Computed values

| Crystal | Case | Method | Remark | Initial-state chemical shift of the O 1s binding energy from its mean in the defect-free film [eV] | Initial-state O 1s core-level shift (CLS) from the same atom's binding energy in the pristine structure [eV] |
|---|---|---|---|---|---|
| non-crystalline InGaZnO$_4$ formed by cooling at 270 kelvin per picosecond | O atom (bonded to 2 In and 1 Ga; 3.61 Å from the defect) at interstitial H (charge -1; as H on metal; nearest metals Zn at 1.7 Å, In at 1.8 Å, Zn at 2.9 Å, Ga at 3.2 Å and In at 3.4 Å) | r²SCAN | not checked against measurements; a learned potential made the glass; usually not the lowest form at this charge; includes a lasting rearrangement of the glass; without the cell's charged background, about 0.2 eV higher per unit of positive charge; with the core hole its sign may differ | 0.17 | 0.03 |